DFT results

## tetragonal CuHf2Sb3 (space group P-4m2)
phonons alone in r²SCAN, at 300 K results
electron MFP at 300 K from r²SCAN: 4.7 nm

## hexagonal Cu4Sr3K (space group P-6m2)
phonons alone in r²SCAN, at 300 K results
electron MFP at 300 K from r²SCAN: 20.2 nm